Relaxed structures from a DFT study of Cu on In's site at the In core of the 90° Shockley partial in InP (F-43m)

They can include metastable forms and reference structures, such as a clean host or a free molecule. Learned potentials proposed many of the starting structures, and made any amorphous part.

The defect in the dipole's cell (CuIn287P288), relaxed in r2SCAN:
576
Lattice="20.4103 -20.5032 0.021 22.9027 20.5032 -0.0398 0 0 16.707" pbc="T T T"
P 11.419 -10.675 0.019
P 21.132 -7.264 0.008
P 28.3 -7.26 0.008
In 8.961 -6.363 0.009
In 23.542 -6.403 0.005
In 30.7 -6.424 0.029
P 30.779 -3.857 0.014
P 37.7 -3.921 -0.001
P 8.877 -3.81 0.006
P 23.682 -3.84 0.004
In 18.898 -2.979 -0.002
In 26.088 -2.961 -0.005
P 36.89 2.938 -0.012
P 22.05 2.985 -0.007
P 14.999 3.124 -0.006
In 17.366 3.915 0.015
In 24.469 3.861 -0.011
P 24.591 6.417 -0.004
P 31.883 6.355 0.037
P 17.444 6.458 0.017
In 34.309 7.246 -0.009
In 12.655 7.278 -0.005
In 19.834 7.291 0.004
In 27.013 7.263 0
P 12.65 9.817 -0.001
P 19.846 9.842 0.008
P 27.053 9.824 -0.007
In 15.046 10.64 0.04
In 22.241 10.701 -0.007
In 29.473 10.682 0.003
P 29.449 13.246 -0.019
P 22.193 13.26 -0.016
In 17.396 14.034 -0.002
In 24.599 14.112 -0.025
In 31.864 3.776 0.112
P 15.009 13.189 0.093
In 14.512 0.617 0.25
In 33.184 -3.081 0.291
P 33.936 -0.61 0.902
In 12.028 0.599 1.496
P 36.012 -0.622 1.738
P 12.748 -3.72 1.926
In 12.672 -6.293 2.027
P 30.035 -0.494 2.011
In 25.351 0.444 1.995
In 40.89 0.452 2.013
P 11.426 3.053 2.027
In 6.775 3.896 2.018
In 9.07 7.291 2.033
In 23.239 17.518 2.039
P 22.898 20.069 1.994
P 17.648 -17.504 2.077
In 20.064 -16.65 2.074
P 19.927 -14.095 2.084
P 27.093 -14.061 2.062
In 15.036 -13.262 2.092
In 22.337 -13.247 2.078
P 15.035 -10.682 2.087
P 22.29 -10.688 2.087
P 29.449 -10.67 2.083
In 31.857 -9.885 2.099
In 10.216 -9.768 2.111
In 17.463 -9.817 2.093
In 24.691 -9.831 2.084
P 24.717 -7.272 2.091
P 31.843 -7.347 2.1
P 10.234 -7.184 2.095
P 17.505 -7.248 2.098
In 19.934 -6.399 2.096
In 27.113 -6.418 2.09
P 27.216 -3.859 2.083
P 5.236 -3.817 2.096
P 20.075 -3.836 2.099
In 36.516 -3.135 2.102
In 22.503 -2.969 2.086
In 29.613 -3.036 2.098
In 7.662 -2.917 2.119
In 15.265 -2.929 2.069
P 15.9 -0.445 2.139
P 22.902 -0.424 2.059
In 4.84 0.428 2.087
In 18.264 0.427 2.124
P 4.413 2.97 2.057
P 18.502 2.985 2.095
P 25.692 2.99 2.066
In 35.552 3.718 2.077
In 28.151 3.821 2.074
In 13.787 3.946 2.061
In 20.891 3.855 2.093
P 35.513 6.314 2.065
P 21.004 6.413 2.093
P 28.238 6.388 2.081
P 13.843 6.484 2.093
In 30.673 7.235 2.129
In 16.244 7.273 2.104
In 23.403 7.281 2.089
P 16.248 9.82 2.123
P 23.438 9.841 2.084
P 30.705 9.815 2.092
In 18.639 10.67 2.098
In 25.849 10.698 2.08
P 18.592 13.223 2.095
P 25.818 13.26 2.068
In 20.978 14.093 2.074
In 28.236 14.126 2.07
P 20.85 16.651 2.052
In 34.226 -6.531 2.228
P 7.294 -0.374 2.175
P 33.034 2.883 2.25
P 34.166 -3.992 2.413
In 32.343 0.417 2.649
P 12.323 -0.432 3.861
P 39.599 -0.428 4.038
In 28.805 0.427 4.044
In 37.11 0.431 3.985
In 11.644 -2.894 4.088
P 3.564 -0.448 4.122
P 26.412 -0.435 4.14
In 1.159 0.432 4.123
P 14.923 2.973 4.132
P 36.867 2.973 4.144
P 7.881 3.106 4.131
In 39.311 3.843 4.122
In 10.266 3.957 4.108
P 10.257 6.497 4.125
P 24.445 16.649 4.133
In 19.647 17.532 4.128
P 21.242 -17.521 4.169
In 23.642 -16.664 4.166
P 16.286 -14.099 4.175
P 23.516 -14.11 4.172
In 25.909 -13.253 4.168
In 18.711 -13.244 4.173
P 11.422 -10.687 4.189
P 18.677 -10.681 4.178
P 25.856 -10.701 4.176
In 28.249 -9.864 4.172
In 13.835 -9.768 4.17
In 21.094 -9.831 4.177
P 21.13 -7.269 4.181
P 28.244 -7.322 4.18
P 13.857 -7.186 4.151
In 30.656 -6.584 4.193
In 16.305 -6.362 4.19
In 23.539 -6.408 4.179
In 9.033 -6.247 4.184
P 30.635 -4.062 4.17
P 37.711 -3.895 4.202
P 16.419 -3.799 4.204
P 23.668 -3.847 4.177
P 9.069 -3.644 4.182
In 3.948 -2.993 4.169
In 18.883 -2.963 4.191
In 26.074 -2.985 4.17
In 14.708 0.401 4.213
In 21.765 0.435 4.194
P 29.346 2.945 4.187
P 22.075 2.986 4.177
In 17.308 3.834 4.174
In 24.492 3.854 4.162
P 31.878 6.347 4.241
P 17.407 6.394 4.189
P 24.611 6.417 4.169
In 34.311 7.231 4.16
In 12.655 7.298 4.176
In 19.801 7.252 4.179
In 27.03 7.277 4.167
P 12.642 9.839 4.181
P 19.828 9.809 4.181
P 27.079 9.846 4.163
In 15.051 10.623 4.217
In 22.223 10.678 4.172
In 29.502 10.726 4.171
P 22.178 13.237 4.162
P 29.511 13.306 4.152
In 17.398 14.051 4.189
In 24.58 14.094 4.152
P 19.334 -0.43 4.262
In 8.38 0.587 4.324
In 31.845 3.769 4.332
P 15.029 13.164 4.269
In 32.922 -3.118 4.492
P 32.242 -0.629 5.13
In 10.848 0.602 5.622
P 30.162 -0.628 5.952
P 36.134 -0.496 6.128
In 40.845 0.436 6.139
P 5.203 -3.856 6.248
In 29.575 -3.123 6.244
In 7.616 -2.938 6.237
P 6.992 -0.451 6.237
P 4.389 2.975 6.243
P 11.43 3.046 6.168
In 28.115 3.849 6.25
In 6.76 3.885 6.243
In 13.817 3.862 6.226
P 13.835 6.419 6.245
P 35.564 6.402 6.249
In 9.064 7.293 6.22
P 25.802 13.236 6.238
In 20.975 14.096 6.246
In 28.217 14.095 6.232
P 20.839 16.656 6.221
In 23.229 17.524 6.217
P 22.88 20.077 6.177
P 17.62 -17.514 6.257
In 20.043 -16.661 6.262
P 19.915 -14.104 6.267
P 27.088 -14.069 6.272
In 22.327 -13.256 6.268
In 15.078 -13.216 6.266
P 22.281 -10.696 6.27
P 29.448 -10.666 6.264
P 15.051 -10.648 6.261
In 31.852 -9.865 6.291
In 10.217 -9.778 6.275
In 17.479 -9.807 6.268
In 24.683 -9.842 6.27
P 24.704 -7.284 6.271
P 31.844 -7.325 6.303
P 10.231 -7.194 6.268
P 17.517 -7.245 6.272
In 19.944 -6.399 6.273
In 27.103 -6.449 6.273
In 12.668 -6.306 6.265
P 27.181 -3.894 6.268
P 20.082 -3.841 6.277
P 12.733 -3.725 6.274
In 22.508 -2.978 6.272
In 36.511 -3.044 6.275
In 15.23 -2.912 6.314
P 22.902 -0.434 6.298
In 4.633 0.418 6.256
In 18.077 0.432 6.335
In 25.319 0.456 6.264
P 18.469 2.975 6.271
P 25.672 2.999 6.265
In 20.875 3.837 6.261
In 35.648 3.843 6.274
P 20.993 6.398 6.265
P 28.226 6.409 6.265
In 16.228 7.25 6.277
In 23.396 7.263 6.256
In 30.659 7.258 6.305
P 16.241 9.801 6.303
P 23.431 9.824 6.257
P 30.699 9.83 6.266
In 18.634 10.651 6.269
In 25.842 10.677 6.251
P 18.595 13.204 6.267
In 34.236 -6.521 6.371
P 33.224 2.942 6.429
P 34.192 -3.976 6.486
P 15.614 -0.372 6.458
In 33.849 0.466 6.815
P 10.565 -0.445 7.969
In 29.109 0.435 8.197
In 37.373 0.404 8.165
P 13.875 -7.209 8.35
P 8.856 -3.83 8.339
In 3.966 -2.987 8.341
In 11.269 -2.902 8.26
P 26.619 -0.433 8.271
P 39.765 -0.449 8.272
In 1.142 0.426 8.346
In 8.185 0.378 8.303
P 36.89 2.936 8.343
P 7.948 2.956 8.29
P 29.384 2.974 8.314
P 14.979 3.092 8.343
In 10.287 3.918 8.252
In 39.307 3.854 8.32
P 10.253 6.46 8.297
In 34.31 7.245 8.341
In 12.654 7.266 8.324
P 12.647 9.807 8.341
P 27.048 9.818 8.346
In 22.233 10.69 8.344
P 22.183 13.249 8.336
P 29.439 13.234 8.329
In 24.587 14.101 8.326
P 24.457 16.659 8.304
In 19.646 17.497 8.318
P 21.248 -17.523 8.354
In 23.652 -16.667 8.363
P 16.287 -14.09 8.358
P 23.528 -14.108 8.359
In 18.71 -13.238 8.358
In 25.919 -13.231 8.365
P 11.419 -10.676 8.369
P 18.676 -10.676 8.359
P 25.882 -10.675 8.36
In 13.839 -9.784 8.359
In 21.093 -9.826 8.358
In 28.279 -9.821 8.356
P 21.132 -7.264 8.363
P 28.301 -7.265 8.361
In 8.951 -6.383 8.356
In 16.318 -6.379 8.367
In 23.543 -6.405 8.361
In 30.699 -6.426 8.381
P 30.779 -3.859 8.366
P 37.698 -3.923 8.352
P 16.446 -3.82 8.383
P 23.683 -3.842 8.36
In 18.896 -2.981 8.374
In 26.089 -2.962 8.351
P 3.575 -0.442 8.401
P 19.256 -0.438 8.418
In 21.686 0.434 8.368
P 22.04 2.98 8.361
In 17.354 3.893 8.361
In 24.462 3.856 8.351
P 17.431 6.439 8.366
P 24.586 6.412 8.353
P 31.883 6.354 8.39
In 19.822 7.277 8.355
In 27.009 7.257 8.355
P 19.838 9.83 8.36
In 15.042 10.636 8.389
In 29.469 10.672 8.357
P 15.007 13.185 8.445
In 17.394 14.031 8.351
In 31.865 3.775 8.465
In 33.184 -3.082 8.643
In 14.462 0.59 8.586
P 33.938 -0.61 9.252
In 11.941 0.63 9.813
P 36.012 -0.624 10.092
P 12.689 -3.659 10.342
P 11.422 3.098 10.347
P 17.644 -17.505 10.437
In 20.059 -16.65 10.442
P 19.924 -14.096 10.443
P 27.116 -14.115 10.436
In 15.034 -13.265 10.447
In 22.333 -13.246 10.443
P 15.035 -10.685 10.446
P 22.29 -10.689 10.443
P 29.452 -10.686 10.438
In 31.858 -9.892 10.446
In 17.463 -9.822 10.449
In 24.692 -9.832 10.447
P 24.72 -7.274 10.446
P 10.228 -7.194 10.443
In 27.117 -6.423 10.445
In 12.651 -6.255 10.407
P 27.22 -3.864 10.436
P 5.213 -3.835 10.438
In 22.506 -2.975 10.445
In 15.219 -2.917 10.45
P 30.042 -0.497 10.362
P 22.907 -0.431 10.429
In 25.354 0.441 10.354
In 40.874 0.45 10.386
P 4.452 2.967 10.422
P 25.691 2.987 10.424
In 35.551 3.718 10.43
In 6.845 3.829 10.4
In 28.15 3.818 10.429
In 13.778 3.985 10.384
P 35.511 6.314 10.418
P 20.985 6.4 10.447
P 28.236 6.385 10.436
P 13.838 6.512 10.436
In 9.082 7.272 10.397
In 23.387 7.27 10.442
P 23.428 9.83 10.436
P 30.703 9.81 10.445
In 25.839 10.687 10.432
P 18.59 13.222 10.449
P 25.806 13.249 10.418
In 20.977 14.09 10.428
In 28.223 14.107 10.418
P 20.847 16.647 10.408
In 23.237 17.512 10.396
P 22.875 20.061 10.393
In 10.216 -9.777 10.46
P 31.843 -7.353 10.45
P 17.51 -7.255 10.46
In 19.937 -6.406 10.453
P 20.081 -3.845 10.464
In 36.516 -3.137 10.456
In 7.639 -2.964 10.457
In 29.616 -3.039 10.451
P 7.313 -0.413 10.547
In 4.837 0.421 10.47
In 18.108 0.422 10.537
P 18.455 2.972 10.461
In 20.858 3.841 10.452
In 30.672 7.23 10.482
In 16.245 7.277 10.452
P 16.247 9.822 10.474
In 18.638 10.669 10.45
In 34.224 -6.533 10.58
P 15.675 -0.401 10.624
P 33.035 2.882 10.603
P 34.166 -3.994 10.766
In 32.348 0.416 11.001
P 11.496 -0.237 12.296
In 37.1 0.429 12.342
P 39.584 -0.432 12.403
In 28.815 0.426 12.394
P 21.266 -17.519 12.524
In 23.672 -16.667 12.525
P 16.283 -14.103 12.529
P 23.527 -14.113 12.528
In 25.927 -13.27 12.525
In 18.706 -13.247 12.529
P 11.419 -10.687 12.544
P 18.678 -10.687 12.531
P 25.864 -10.715 12.53
In 28.255 -9.872 12.528
In 13.829 -9.763 12.522
In 21.093 -9.835 12.531
P 21.136 -7.275 12.534
P 28.247 -7.33 12.534
P 13.851 -7.177 12.504
In 30.658 -6.59 12.546
In 16.301 -6.362 12.543
In 23.542 -6.41 12.531
In 9.006 -6.311 12.536
P 30.637 -4.066 12.524
P 23.677 -3.852 12.529
P 8.989 -3.729 12.527
In 3.958 -3.003 12.526
In 18.871 -2.973 12.546
In 26.081 -2.988 12.522
In 11.459 -2.806 12.46
P 3.6 -0.456 12.512
P 26.427 -0.44 12.489
In 1.186 0.435 12.495
In 21.732 0.43 12.541
P 29.349 2.944 12.539
P 8.044 3.011 12.495
P 14.839 3.041 12.502
P 22.058 2.979 12.529
P 36.861 2.972 12.499
In 17.265 3.83 12.537
In 24.48 3.848 12.514
In 39.304 3.84 12.478
In 10.399 3.948 12.527
P 17.388 6.392 12.544
P 24.6 6.41 12.522
P 10.28 6.487 12.489
In 19.787 7.246 12.534
In 34.31 7.231 12.513
In 12.664 7.316 12.535
In 27.021 7.267 12.52
P 19.824 9.805 12.535
P 27.066 9.834 12.517
P 12.645 9.853 12.534
In 22.22 10.675 12.526
In 29.488 10.705 12.525
P 22.178 13.235 12.516
P 29.484 13.279 12.504
In 17.399 14.052 12.544
In 24.582 14.091 12.507
P 24.452 16.648 12.487
In 19.648 17.531 12.484
P 37.71 -3.895 12.557
P 16.405 -3.8 12.558
P 19.29 -0.436 12.611
In 8.682 0.517 12.561
In 14.317 0.528 12.637
P 31.877 6.346 12.595
In 15.056 10.628 12.571
P 15.03 13.167 12.622
In 31.846 3.768 12.686
In 32.923 -3.12 12.845
P 32.245 -0.631 13.483
P 30.165 -0.629 14.306
Cu 11.3 0.691 14.334
P 36.127 -0.497 14.485
P 7.275 -0.413 14.531
In 40.848 0.438 14.492
P 22.885 20.075 14.529
P 17.624 -17.514 14.607
In 20.048 -16.662 14.609
P 19.915 -14.105 14.618
P 27.122 -14.11 14.609
In 22.326 -13.256 14.615
In 15.076 -13.22 14.617
P 15.051 -10.653 14.606
P 22.282 -10.696 14.621
P 29.454 -10.672 14.62
In 10.217 -9.78 14.634
In 17.478 -9.812 14.618
In 24.683 -9.839 14.613
P 17.523 -7.253 14.615
P 24.706 -7.283 14.622
P 10.227 -7.197 14.626
In 19.947 -6.406 14.621
In 27.105 -6.45 14.624
In 12.651 -6.27 14.6
P 20.089 -3.851 14.619
P 27.184 -3.895 14.622
P 5.221 -3.839 14.611
P 12.68 -3.686 14.582
In 29.577 -3.124 14.597
In 7.644 -2.954 14.605
In 22.512 -2.982 14.618
In 36.51 -3.045 14.629
In 15.179 -2.903 14.645
P 22.917 -0.441 14.619
In 4.833 0.428 14.553
In 17.991 0.439 14.649
In 25.328 0.456 14.604
P 11.452 2.933 14.571
P 4.456 2.973 14.581
P 18.446 2.975 14.62
P 25.673 2.999 14.611
In 6.85 3.832 14.592
In 20.859 3.834 14.61
In 28.116 3.849 14.6
In 35.644 3.843 14.629
In 13.761 3.914 14.633
P 20.987 6.397 14.618
P 28.225 6.408 14.616
P 35.56 6.402 14.604
P 13.834 6.46 14.615
In 9.087 7.285 14.585
In 16.232 7.262 14.64
In 23.392 7.264 14.609
P 23.432 9.826 14.611
P 30.698 9.829 14.621
In 18.639 10.658 14.624
In 25.844 10.682 14.606
P 18.6 13.21 14.621
P 25.81 13.245 14.594
In 20.98 14.1 14.601
In 28.228 14.105 14.592
P 20.847 16.66 14.575
In 23.239 17.524 14.572
In 31.856 -9.865 14.651
P 31.844 -7.325 14.659
In 34.237 -6.521 14.726
In 30.659 7.257 14.66
P 16.246 9.811 14.659
P 34.191 -3.977 14.841
P 15.485 -0.347 14.751
P 33.221 2.941 14.784
In 33.845 0.466 15.173
P 10.718 -0.371 16.274
In 29.108 0.435 16.549
In 37.371 0.406 16.517
In 11.28 -2.836 16.615
P 26.617 -0.431 16.62
P 39.761 -0.449 16.62
In 10.339 3.903 16.614
P 21.261 -17.524 16.69
In 23.665 -16.67 16.687
P 16.287 -14.09 16.709
P 23.533 -14.109 16.697
In 18.71 -13.237 16.708
In 25.922 -13.226 16.678
P 18.676 -10.676 16.711
P 25.882 -10.67 16.698
In 13.84 -9.788 16.698
In 21.093 -9.825 16.709
In 28.279 -9.815 16.704
P 13.879 -7.216 16.666
In 16.319 -6.381 16.7
P 16.449 -3.823 16.687
In 3.987 -2.975 16.703
P 3.664 -0.422 16.672
P 19.289 -0.439 16.678
In 1.206 0.428 16.658
In 8.352 0.412 16.7
In 21.71 0.438 16.677
P 7.978 2.973 16.687
P 29.383 2.975 16.667
In 39.308 3.855 16.669
P 10.264 6.453 16.667
P 24.475 16.672 16.661
In 19.648 17.498 16.67
